Computed values

Task: estimate the PBEsol result for the neutral Cs vacancy (Vac_Cs) (7-fold site) in Cs2NaVO4 (P21/m) (vs. pure elements, 32 atoms/cell) (remark: doubtful).
Answer: defect formation energy 4.38 eV

Task: estimate the SevenNet-l3i5 (machine-learned potential) result for the (100) surface plane of indium bismuthide (P4/nmm) (4.9 Å thick film).
Answer: specific surface energy 0.25 J/m²

Task: estimate the r2SCAN+D3(BJ) result for a 2D sheet of bismuth telluride (Pnma) (1-layer slab).
Answer: energy of cleavage 0.31 J/m²

Task: estimate the HSE06 result for the (001) surface of RhSbS (P213) (12.0 Å film).
Answer: specific surface energy 1.08 J/m²

Q: What does HISS give for the (10-11) surface plane of Na2ThAs2 (P-3m1) (10.3 Å thick film)?
A: The ionization potential (IP) is 4.92 eV.

Q: What does PBEsol+DMFT give for a Fe-for-Ir substitution (FeIr) in IrPt2 (P-3m1) (1/9 substitution)?
A: The max. long-lived d moment (PM state) is 2.748 μB and the largest instantaneous d-shell magnetic moment is 2.947 μB.

Task: estimate the r2SCAN result for the (110) surface plane of MgZr3Co2 (P4/mmm) (6.5 Å thick film) (remark: doubtful: it includes the strain energy of another functional's geometry).
Answer: specific surface energy 1.51 J/m²

Q: What does WC give for the (010) surface plane of MgCd2S3 (Immm) (10.7 Å thick film) (remark: doubtful: it includes the strain energy of another functional's geometry)?
A: The specific surface energy is 0.42 J/m².